Calculations on CrO3 in Ama2 with PBE+D3(BJ) yield a lowest Γ-point phonon frequency excluding acoustic modes (imaginary reported as negative) of 74.17 1/cm and an ε$_{∞}$ (isotropic average) of 4.173.
With r²SCAN, we obtain for wurtzite gallium antimonide (-2.4% strain applied along the [11-20] axis) a lowest Γ-point phonon frequency excluding acoustic modes (imaginary reported as negative) of 43.50 1/cm.
Calculations on a two-dimensional structure of InSbSeTe$_{2}$ with PBE yield a lowest Γ-point phonon frequency excluding acoustic modes (imaginary reported as negative) of 32.11 1/cm.
Calculations on Cu2O in Pn-3m (+1% uniaxial strain along [111]) with PBEsol yield a lowest Γ-point phonon frequency excluding acoustic modes (imaginary reported as negative) of 61.92 1/cm.
Calculations on NbMnCoTl in F-43m with SevenNet-l3i5 (machine-learned potential) (remark: not the ground state) yield a lowest Γ-point phonon frequency excluding acoustic modes (imaginary reported as negative) of 58.93 1/cm.
With PET-MAD-S 1.6 (machine-learned potential), we obtain for Ge$_{3}$P$_{4}$ in P31c a lowest Γ-point phonon frequency excluding acoustic modes (imaginary reported as negative) of 59.25 1/cm.
With PBEsol, we obtain for LiAuGa$_{2}$ in Fm-3m a lowest Γ-point phonon frequency excluding acoustic modes (imaginary reported as negative) of 113.7 1/cm.
With PBEsol, we obtain for CaCNSb in R3m a lowest Γ-point phonon frequency excluding acoustic modes (imaginary reported as negative) of 66.80 1/cm.